DFT results

(NH<sub>2</sub> + H)/Si(100)-(2×1) with one pair on every dimer and all pairs oriented alike along the row, band of the Si-N stretch of NH bonded to Hf and Si (one mode per cell) at the reacting site after the step N-H* + HfCl4 → N-HfCl3* + HCl, simulation cell of 1.2 nm²
functional: rev-vdW-DF2
remark: the product may have lower forms
mean length of the stretching bonds: 1.747 Å

a-Si<sub>3</sub>N<sub>4</sub> with NH<sub>2</sub> and NH surface densities of 4.3 and 4.3 nm⁻², band of the symmetric N-H stretch of hydrogen-bonded NH2 bonded to Si (mixed with the antisymmetric N-H stretch of weakly hydrogen-bonded NH2 bonded to Si; one mode per cell), simulation cell of 1.2 nm²
functional: rev-vdW-DF2
remark: one small patch, and a learned potential made the glass
mean length of the stretching bonds: 1.018 Å

amorphous SiO2 with 4.1 OH per nm², band of the Si-O stretch of OH bonded to Si (mixed with the motion of the slab's own bonds; the higher in wavenumber of 2 such; 2 modes per cell) at the reacting site after the step O-H* + SiMe2(NMe2)2 → O-SiMe(NMe2)2* + CH4, 1.5 nm² cell
functional: r²SCAN+rVV10
remark: one small patch, and a learned potential made the glass; the product may have lower forms
mean length of the stretching bonds: 1.603 Å
Cartesian force constant between the bond's two atoms (along the bond): 29.7 eV/Å²
share of the named motion in the band: 59 %

(-111) facet of monoclinic HfO<sub>2</sub> hydroxylated to 2.3 terminal and 2.3 bridging OH sites per nm², band of the O-H stretch of OH bonded to Hf (3 modes per cell) at the reacting site before the step O-H* + HfI4 → O-HfI3* + HI, simulation cell of 1.3 nm²
functional: rev-vdW-DF2
mean length of the stretching bonds: 0.972 Å